At the DFT (PBEsol) level, the (110) facet of AgCa5 (P4/mmm) (t_film = 10.7 Å) shows an E_surf of 0.55 J m-2. According to rMS-RPBEl, the (11-20) facet of PdPtLa2 (R-3m) (t_film = 8.4 Å) has a density of states within about 0.2 eV of the Fermi energy of 0.708 states/eV per atom.